According to r²SCAN+rVV10 on rev-vdW-DF2 geometries, an ordered monolayer of the phosphonic acid C12H27O3P (R-PO(OH)2 → RPO3H* + ½ H2, R = dodecyl) on bare Cu(100) (3.94 molecules per nm², 1 per cell) (remark: this kind of calculation missed its lab check; such changes were mostly too negative) has a work function difference (coated minus uncoated) of -1.43 eV.